Computed values

We ran LAK on r2SCAN geometries on an O atom (bonded to 1 Ga and 2 Zn; to 1 Ga and 3 Zn without the defect; 2.96 Å from the defect) at an O vacancy (charge +2; the missing O was bonded to 2 In, 1 Ga and 1 Zn; nearest metals Zn at 2.5 Å, In at 2.5 Å, Ga at 2.7 Å, In at 2.8 Å and Zn at 3.1 Å) in amorphous InGaZnO4 (remark: such values missed their lab check; a learned potential made the glass) and found that its C_Q (e²qQ/h) of ¹⁷O is 3.98 MHz.